Calculated properties

Crystal & Space group & Case & Theory & Remark & Result \\
\hline
wurtzite AlN & - & palladium substitutional on aluminum, charge -2, spin 1/2, about Cs symmetry, nucleus: Al with 4 N at 1.82 to 1.92 Å, 3.09 Å from the atom with the most spin & r2SCAN on HSE06 geometries & the isotropic part lacks core polarization & isotropic hyperfine parameter a for ²⁷Al -6.54 MHz; ²⁷Al anisotropic hyperfine constant b (A∥ = a + 2b) 0.48 MHz \\
polar orthorhombic (Pca21) Hf0.5Zr0.5O2 with Ce on 12.5% of the cation sites & - & 0% biaxially strained (001) film, disorder represented by a single Hf14Zr14Ce4O64 SQS, concerted polarization flip, polar and spacer layers exchanging roles & r2SCAN+rVV10 & this method missed its lab check; real films switch at far lower fields & intrinsic coercive field for forward switching, from the steepest slope of the energy path 10.4 MV/cm; intrinsic switching field from the maximum slope of the energy path, backward 9.0 MV/cm \\
aqueous cleavage of the Zn-O bond of Zn(OH)(H2O)2-OIn(OH)2(H2O) (a cluster model of an oxide of In, Ga, Zn or Sn, such as IGZO or ITO) by water & - & hydrolysis in pure H₂O, 3 explicit waters in addition to the reactants & r2SCAN-D4/SMD//B3LYP-D4 & this method missed its lab check; the change with temperature is unreliable; the metal has fewer neighbors than in many solids, so may react far more easily than its film; the metal may hold too few waters; ωB97M-V's barriers on metals are below measured ones; forms with a further bridge, which can be much lower, were left out & log10 of the Eyring rate constant per bond (s⁻¹) in pure water at 80 °C 7.0; log10 of the Eyring rate constant per bond (s⁻¹) in pure water at 160 °C 8.0 \\
cyclo[CH(SiH3)CHCHCHCH] adsorbed on Ni/Si-terminated NiSi(010) (axes b < a < c) & - & - & optB88-vdW//rev-vdW-DF2 & the same calculation in rev-vdW-DF2 missed its lab check & ΔE_ads (negative for stable adsorption) -2.46 eV; ΔEf (vs. SiH4(g), CH4(g), H2(g)) 3.50 eV \\
gaseous FeS2 & - & name: iron disulfide & G0W0@ωB97X-D3(BJ)//ωB97X-D3(BJ) & not checked against measurements; a ground state's spin is unsure; spin-contaminated & binding energy of occupied level 1 counted down from the HOMO, degenerate levels counted once 9.7 eV; binding energy of occupied level 2 counted down from the HOMO, degenerate levels counted once 9.8 eV; binding energy of occupied level 3 counted down from the HOMO, degenerate levels counted once 10.3 eV; binding energy of occupied level 4 counted down from the HOMO, degenerate levels counted once 10.5 eV; binding energy of occupied level 5 counted down from the HOMO, degenerate levels counted once 10.9 eV; binding energy of occupied level 6 counted down from the HOMO, degenerate levels counted once 11.1 eV \\
Ru & P63/mmc & Cu-F complex (substitutional Cu and off-center substitutional F on two Ru sites), separated by 2.19 Å, their lattice sites by 2.71 Å, 3 host atoms adjacent to both, 3 Ru around F, 96-site supercell & PBEsol on rescaled r2SCAN geometries & the same calculation in r2SCAN missed its lab check on indium's pairs in Cu and Ag; may include binding to the vacancy beside F & binding energy Eb (positive values indicate an attractive interaction) 0.349 eV \\
Al3Nb & I4/mmm & oxygen–vacancy defect pair (O_i–V_Al), Al(2b) vacancy in the D0₂₂ phase & r²SCAN & - & point-defect relaxation volume from a 256-site supercell calculation 6.8 Å3; nearest defect atom–Al distance 1.76 Å; O defect to vacant-site-center distance 2.17 Å \\
F at an O vacancy near the interface of SiO2 with relaxed Si0.25Ge0.75(001) & - & d_int = 0.0 Å (in a-SiO2, from interface #1) & HSE06 & one site in one model; its depth differs with its charge & net spin moment, q = 0 1 μB; d_min of the F atom (bond to Si, q = 0) 1.591 Å; IAO atomic charge of F for the defect in charge state 0 -0.54 e; maximum on-site spin moment from Hirshfeld partitioning, on Si, charge state 0 0.53 μB \\
Se2W & - & Se recoil, 2H polytype, 3 W bonds, 150-atom cell, 0 K, lattice relaxed with r2SCAN+rVV10, recoil direction [-0.11 -0.89 1 -0.55], 104° from a bond, straight path passing 1.2 Å from the Se atom 4.9 Å ahead, single trajectory, initial kinetic energy 11.9 eV & RPBE on r2SCAN geometries & not checked against measurements & E_stored (relaxed defect configuration) 6.65 eV \\
alpha-Al2O3 & - & hafnium–hydrogen defect pair (Hf_Al–H_i), charge +1, spin 1/2, about C1 symmetry, nucleus: Al with 6 O at 1.84 to 2.01 Å, 3.49 Å from the atom with the most spin & r2SCAN on HSE06 geometries & this charge is never the stable one; the isotropic part lacks core polarization & isotropic hyperfine parameter a for ²⁷Al 6.05 MHz; ²⁷Al anisotropic hyperfine constant b (A∥ = a + 2b) 1.06 MHz \\
4H-SiC & P63mc & Mg on Si's site next to P on C's site, 4H polytype, charge +1, nearly C3v symmetry & RPBE at r2SCAN's lattice & the ground state's spin is unsure & average distance between the defect Mg and its 3 neighbouring C atoms in a supercell of 96 lattice sites sampled at a single k-point 2.068 Å \\
first transition structure for solution-phase (water) oxidation of the Ge–Si linkage of GeH2(SiH3)–SiH3, a cluster model of SiGe, by H2O2 & - & 6 further explicit waters, etchant at 1 mol/L, multistep oxidation; at this point: Si-O forms & ωB97M-V/SMD//B3LYP-D4 & - & bond order (Wiberg) of the Ge–Si linkage to the departing fragment 0.97; IAO partial charge of the central Ge 0.04 e; charge of the departing Si atom in the intrinsic atomic orbital basis 0.48 e \\
AlNi & Pm-3m & scandium substitutional on aluminum & RPBE on r2SCAN geometries & not checked against measurements & solution energy of Sc relative to bulk Sc and bulk Al 0.52 eV \\
gaseous VPhCl2 & - & name: dichloro(phenyl)vanadium & ωB97M-V//ωB97X-D3(BJ) & not checked against measurements & adiabatic electron affinity EA_ad 2.59 eV \\
RhSi & Pnma & Sn on Si's site & RPBE on r2SCAN geometries & not checked against measurements & solution energy of Sn relative to bulk Sn and bulk Si 1.41 eV \\
gas-phase product complex In(N(CH3)2)F2·Al(N(CH3)2)2F from the ligand exchange InF3 + Al(N(CH3)2)3 & - & S = 0 & r2SCAN-D4//ωB97X-D3(BJ) & not checked against measurements & 298 K enthalpy referenced to the isolated reactants -325.2 kJ mol⁻¹ \\
monoclinic HfO2 & - & zirconium–zirconium defect pair (Zr_Hf–Zr_Hf), q = 0 & r²SCAN & such values missed their lab check & initial-state O 1s core-level binding-energy shift relative to the perfect crystal, averaged over 2 atoms 1.3 Å from the defect center 0.04 eV; initial-state O 1s core-level binding-energy shift relative to the perfect crystal, averaged over 2 atoms 2.8 Å from the defect center 0.02 eV; initial-state O 1s core-level binding-energy shift relative to the perfect crystal, averaged over 2 atoms 2.9 Å from the defect center 0.02 eV; initial-state O 1s core-level binding-energy shift relative to the perfect crystal, averaged over 2 atoms 3.1 Å from the defect center -0.01 eV; initial-state O 1s core-level binding-energy shift relative to the perfect crystal, averaged over 2 atoms 3.3 Å from the defect center 0.04 eV; initial-state O 1s core-level binding-energy shift relative to the perfect crystal, averaged over 2 atoms 3.9 Å from the defect center 0.02 eV \\
aqueous cleavage of the Si-O bond in Si(OH)3-OH by H2O with help from HF & - & associative pathway, 3 additional explicit waters, etchant concentration 1 mol/L & LC-ωPBE-D3(BJ)/SMD//B3LYP-D4 & this method missed its lab check; in ωB97M-V/SMD it lies below a neighboring minimum, so is no barrier from that side & Gibbs free energy change from the isolated reactants to the second transition state (hydrogen transfer) at 25 °C 76.3 kJ mol⁻¹; relative Gibbs energy of the third transition state (hydrogen transfer, 25 °C, separated reactants = 0) 75.6 kJ mol⁻¹; G_TS4 − ΣG(isolated reactants) at 25 °C (cleavage of the Si–O bond and transfer of H) 66.8 kJ mol⁻¹ \\
hexagonal BN & - & beryllium–nitrogen defect pair (Be_B–N_B), using measured cell parameters, net charge -1 & r²SCAN & - & atoms-in-molecules (AIM) charge of one boron atom 3.8 Å from the defect's center 2.21 e \\
an extra B atom in amorphous Ti42Si8N50 & - & mean over cells, at the highest saddle of the easiest endless path & r²SCAN & a learned potential made the glass & nearest-neighbour distance of B 1.46 Å; boron coordination number 6.3 \\
antipolar orthorhombic (Pbca) Hf0.5Zr0.5O2 with Tb on 6.25% of the cation sites and compensating vacancies on 1.56% of the O sites & - & stress-free, one quasi-random Hf15Zr15Tb2O63 cell & r2SCAN+rVV10 & - & effective coordination number of O 3.4; mean interatomic distance from O to its bonded neighbors 2.143 Å \\
ferrite (Fe) & - & platinum at a substitutional site & RPBE & this method missed its lab check & principal value of the isotropic elastic dipole tensor, P (positive = expansive) 10.3 eV \\
amorphous indium gallium zinc oxide with an atomic ratio of In:Ga:Zn = 1:2:1 & - & In atom (neighbours O at 2.08, 2.20, 2.23 and 2.31 Å; nearest metal Ga at 2.91 Å; 1.47 Å from the defect) with the most spin in its sphere at an O vacancy with one H 3.8 Å away (charge 0; as H on metal; the missing O was bonded to 1 In and 2 Ga; the metals nearest to the vacant site are In at 1.5 Å, Ga at 1.8 Å, Zn at 2.3 Å, Ga at 2.8 Å and Zn at 3.7 Å) & HSE06 on r2SCAN geometries & not checked against measurements; a learned potential made the glass; this method's Ga and In couplings were 30 to 70% too small in two measured radicals; the isotropic part lacks core polarization; this form is never the stable one in HSE06 & A_iso(¹¹⁵In) 3242 MHz; ¹¹⁵In hyperfine coupling tensor principal component (smallest in magnitude) 3152 MHz; intermediate-magnitude principal value of the ¹¹⁵In hyperfine tensor 3161 MHz; ¹¹⁵In hyperfine coupling tensor principal component (largest in magnitude) 3412 MHz \\
otherwise H-covered Si(111) & - & reaction Br* + H* → HBr(g) (recombinative desorption) at two neighbouring top atoms (Si-Br and Si-H), 1.15 nm² cell & r2SCAN+rVV10 & the saddle covers only part of the step & saddle-point distance R(Br···H) of the bond formed in the reaction 1.72 Å; saddle-point distance R(Si···H) of the bond broken in the reaction 1.72 Å; saddle-point distance R(Si···Br) of the bond broken in the reaction 3.81 Å; lower limit on νi of the TS imaginary mode 461 cm-1 \\
N on O's site with added H near the interface of amorphous HfO2 on amorphous InGa3Zn2O8 & - & 0.6 Å into the amorphous InGa3Zn2O8 from interface 1 & r²SCAN & one site in one model; includes a wider rearrangement of the stack; an unsure charge correction; the passivant doesn't stay bonded at the defect; not checked against measurements & hydrogen binding energy (positive when bound, relative to the free atom) for a charge-conserving reaction at q = +5 4.47 eV; Eb(H) at EF = EV of a-InGa3Zn2O8 (vs. free H atom, Eb > 0 means bound) 5.46 eV; Eb(H) at EF = midgap of a-InGa3Zn2O8 (vs. free H atom, Eb > 0 means bound) 4.60 eV \\
reaction [TaO(OH)3(H2O)2] + C6H13NO4 ⇌ [Ta(C6H10NO4)(OH)2(H2O)] + 3 H2O in aqueous solution & - & ligand, in any protonation state: bicinate & LC-ωPBE-D3(BJ)/SMD//B3LYP-D4 with no outer waters & not checked against measurements, and ωB97M-V/SMD's mean absolute error on binding constants is 9.3 log units & logarithmic equilibrium constant log K at 25 °C 12.5 \\
α-cristobalite SiO2(101) with 4.9 single silanols per nm² & - & reaction O-H* + SnI4 → O-SnI3* + HI (first ligand exchange), 1.63 nm² cell & transition-state theory on HSE06-D3(BJ)//r2SCAN+rVV10 & r2SCAN+rVV10 missed its lab check on barriers & log_10 r for barrier crossing from the gas phase (r in s⁻¹ per unoccupied site, p = 1 Torr, T = 100 °C) -4.9; log_10 r for barrier crossing from the gas phase (r in s⁻¹ per unoccupied site, p = 1 Torr, T = 200 °C) -4.1; log_10 r for barrier crossing from the gas phase (r in s⁻¹ per unoccupied site, p = 1 Torr, T = 300 °C) -3.6; log_10 r for barrier crossing from the gas phase (r in s⁻¹ per unoccupied site, p = 1 Torr, T = 400 °C) -3.3; log10 of the first-order rate constant in s⁻¹ for barrier crossing from the adsorbed state at 100 °C -4.3; log10 of the first-order rate constant in s⁻¹ for barrier crossing from the adsorbed state at 200 °C -1.0 \\
In & I4/mmm & body-centred tetragonal structure, in shear on (011) along [100], other stresses relaxed & PBEsol & in r2SCAN the structure is unstable, or nearly so, even before it's strained; so low a stress is rough, and there may be a later peak; past the peak, where the crystal may have given way & true shear stress at a shear strain of 3.9% 0.14 GPa \\
transition state of the gas-phase ligand exchange Ti(CH3)2CpCl + Al(CH3)3 → Ti(CH3)3Cp + Al(CH3)2Cl & - & singlet-state reaction & ωB97X-D3(BJ) & - & r_Al–Cl (forming bond) 2.42 Å; forming-bond Al-Cl Mayer BO 0.40 \\
reaction Ir(MeCp)(cod)* → Ir(cyclo[CCH2CH2CHCHCH2CH2CH])(MeCp)* + H* on Ir(211) precovered with 7.7 O per nm² & - & 1.82 nm² cell, cod: 1,5-cyclooctadiene & optB88-vdW//rev-vdW-DF2 & the same calculation in rev-vdW-DF2 missed its lab check on clean surfaces' barriers & apparent activation barrier, referenced to the gas-phase reactant -0.15 eV \\
initially clean Cu(111) with 6.1 O atoms added per nm² & - & recoil ejection of CuO from the surface, kick along the outward normal to the group CuO as a whole with ligands that it shared with its neighbours, which has 9 Cu-Cu and 2 O-Cu bonds to the surface and whose Cu lies 1.13 Å below the highest atom, 0.66 nm² cell at 0 K & RPBE on r2SCAN geometries & the same calculation in r2SCAN missed its lab check on differences between elements' cohesive energies & unrelaxed removal energy of neutral CuO (all atoms fixed) 4.38 eV \\
cubic O3Sc2 & Ia-3 & lanthanum substitutional on scandium, 8a site, CN = 6 (O), d_avg = 2.12 Å & DD-RSH-CAM & less sure for a partly filled d or f shell; the carriers may be the host's own; a charge may not be stable; the host's gap may be too wide & transition level (2+/0) above Ev 1.54 eV; transition level (2+/0) below Ec 5.74 eV \\